Calculated properties

W (tungsten) in Im-3m / EAM (force field) / polycrystalline P-wave velocity: 5.193 km/s / isotropic aggregate VS: 2.869 km/s / ΘD (elastic): 378.9 K [experiment: longitudinal speed of sound 5180 m/s (298 K, annealed), transverse speed of sound 2.89 km/s (ultrasonic), Debye temperature 315 K (bcc, calorimetric)]
CuAl2O4 in Fd-3m / MACE-MPA-0 (machine-learned potential) / polycrystalline P-wave velocity: 7.886 km/s / isotropic aggregate VS: 3.965 km/s / ΘD (elastic): 619.9 K
Co3Pt in Pm-3m / SevenNet-l3i5 (machine-learned potential) / polycrystalline P-wave velocity: 5.172 km/s / isotropic aggregate VS: 2.808 km/s / ΘD (elastic): 405.3 K
SrPbO3 (strontium plumbate) in Pm-3m / SevenNet-0 (machine-learned potential) / polycrystalline P-wave velocity: 5.017 km/s / isotropic aggregate VS: 2.866 km/s / ΘD (elastic): 378.0 K
vacancy-ordered double perovskite cesium hafnium iodide / MACE-MPA-0 (machine-learned potential) / polycrystalline P-wave velocity: 1.515 km/s / isotropic aggregate VS: 0.832 km/s / ΘD (elastic): 75.84 K
cubic Ba2BiTaO6 / MACE-MPA-0+D3(BJ) (machine-learned potential) / polycrystalline P-wave velocity: 5.170 km/s / isotropic aggregate VS: 2.574 km/s / ΘD (elastic): 339.8 K
rock-salt AgBr in Fm-3m / PET-OMAD-S (machine-learned potential) / polycrystalline P-wave velocity: 3.044 km/s / isotropic aggregate VS: 1.172 km/s / ΘD (elastic): 139.4 K [experiment: longitudinal speed of sound 2.9 km/s, Debye temperature 140 K (calorimetric)]
MoCd3 in Pm-3m / PET-OMat-S (machine-learned potential) / polycrystalline P-wave velocity: 4.468 km/s / isotropic aggregate VS: 2.417 km/s / ΘD (elastic): 300.6 K
CsRu2O6 in Fd-3m / MACE-MPA-0 (machine-learned potential) / polycrystalline P-wave velocity: 5.790 km/s / isotropic aggregate VS: 3.176 km/s / ΘD (elastic): 425.4 K
K2TaPO6 in Fm-3m / PET-OMAD-S (machine-learned potential) / polycrystalline P-wave velocity: 8.269 km/s / isotropic aggregate VS: 5.019 km/s / ΘD (elastic): 754.6 K
ThSn3 in Pm-3m, on the lattice of ThRh3 / SevenNet-0 (machine-learned potential) / polycrystalline P-wave velocity: 4.829 km/s / isotropic aggregate VS: 2.431 km/s / ΘD (elastic): 311.2 K
Na6CdBr8 in Fm-3m / PET-OMAD-S (machine-learned potential) / polycrystalline P-wave velocity: 2.934 km/s / isotropic aggregate VS: 1.695 km/s / ΘD (elastic): 185.1 K
L12 MnPd3 in Pm-3m / PET-OMat-S (machine-learned potential) / polycrystalline P-wave velocity: 4.446 km/s / isotropic aggregate VS: 2.173 km/s / ΘD (elastic): 294.2 K
TiPtAl2 in Fm-3m, on the lattice of TiNiAl2 / PET-OMat-S (machine-learned potential) / polycrystalline P-wave velocity: 5.516 km/s / isotropic aggregate VS: 2.602 km/s / ΘD (elastic): 360.5 K
GeSiO4 in F-43m / PET-OMat-S (machine-learned potential) / polycrystalline P-wave velocity: 8.739 km/s / isotropic aggregate VS: 4.152 km/s / ΘD (elastic): 519.6 K
perovskite rubidium manganese fluoride in Pm-3m / MACE-MPA-0 (machine-learned potential) (remark: not the ground state) / polycrystalline P-wave velocity: 4.861 km/s / isotropic aggregate VS: 2.756 km/s / ΘD (elastic): 360.3 K [experiment: longitudinal speed of sound 5.115 km/s (perovskite, 300 K, Hill average of measured single-crystal constants, ultrasonic pulse), transverse speed of sound 2.811 km/s (cubic perovskite, 295 K, Hill average of single-crystal elastic constants, ultrasonic pulse), Debye temperature 375 K (300 K, from elastic constants)]